Calculated properties

We ran r2SCAN on SrAg3Se3 [R-3] and found that its DOS near EF (about ±0.4 eV) is 0.667 states/eV per atom.
We ran EV93 on Ca3GaN [Pm-3m] and found that its DOS near EF (about ±0.4 eV) is 0.671 states/eV per atom.
We ran SCAN+rVV10 on Pt3Te8V [P-3m1] and found that its DOS near EF (about ±0.4 eV) is 0.457 states/eV per atom, its spin polarisation near the Fermi level is 39.40 % and its max. atomic spin moment ms is 2.208 Bohr magnetons.
We ran PBEsol on neutral As on the Pd site (As_Pd) (site 1 of 3) in As3Ba2Pd4Zn [P-4m2] (30 atoms per supercell) and found that its DOS near EF (about ±0.4 eV) is 0.452 states/eV per atom.
We ran PBEsol on Rh-site Ru (Ru_Rh) in In3Rh2Sc3 [P-62m] (1 out of 6) and found that its DOS near EF (about ±0.4 eV) is 0.636 states/eV per atom.
When Pd-site Cu (Cu_Pd) in AgMgPdSr [R3m] (1 out of 8) is calculated with r2SCAN+rVV10, the DOS near EF (about ±0.4 eV) is 0.379 states/eV per atom.
When As-site Ti (Ti_As) in Ag3AsO4 [P-43n] (1 out of 4) is calculated with r2SCAN, the DOS near EF (about ±0.4 eV) is 0.394 states/eV per atom.
When neutral Ta on the Sn site (Ta_Sn) in Pt2Se10Sn2Ta [P-3m1] (45 atoms per supercell) is calculated with r2SCAN+D3(BJ)-ATM, the DOS near EF (about ±0.4 eV) is 0.221 states/eV per atom.
When Cu-site Li (Li_Cu) in Cu2In2Sb [C2/m] (1 out of 12) is calculated with LDA, the DOS near EF (about ±0.4 eV) is 0.352 states/eV per atom.
We ran r2SCAN on In3Ru2Sc3 [P31m] and found that its DOS near EF (about ±0.4 eV) is 0.662 states/eV per atom.
We ran r2SCAN on Li substituting for Nb in Nb3S4 [P63/m] (1 in 12) and found that its DOS near EF (about ±0.4 eV) is 0.373 states/eV per atom.
When Al4Ir2LaPd [R-3m] is calculated with r2SCAN, the DOS near EF (about ±0.4 eV) is 0.371 states/eV per atom.
We ran LDA on AuV2 [Fmmm] and found that its DOS near EF (about ±0.4 eV) is 0.903 states/eV per atom.
When Cu substituting for Au in Ni2AuIn [P4/mmm] (1 in 8) is calculated with HSE06 (remark: doubtful: the average over energy may be far from the value at the Fermi level itself, and can even change the other way), the DOS near EF (about ±0.4 eV) is 0.252 states/eV per atom.
When Ta-site La (La_Ta) in Si2Ta [P3212] (1 out of 9) is calculated with vdW-DF2, the DOS near EF (about ±0.4 eV) is 0.297 states/eV per atom.
When GeHf3Si2Zr3 [P-62m] is calculated with AM05, the DOS near EF (about ±0.4 eV) is 0.671 states/eV per atom.